DFT results

| crystal | system | theory | highest occupied level of the slab (after the step, with any gaseous product gone, relative to vacuum) [eV] | lowest unoccupied level of the slab (after the step, with any gaseous product gone, relative to vacuum) [eV] | change in the cell's outward dipole (after the step, with any gaseous product gone, from the surface before the step) [e Å] |
|---|---|---|---|---|---|
| α-cristobalite SiO2(101) surface with 4.9 single silanol groups/nm² | reaction O-SiH3* + iPrOH → O-SiH2(OiPr)* + H2 (co-reactant's ligand exchange; following O-H* + SiH3(NiPr2) → O-SiH3* + HNiPr2; the grafted Si is bonded to one O of the surface), 1.63 nm² cell | r2SCAN+rVV10 | -7.34 | -1.18 | 0.25 |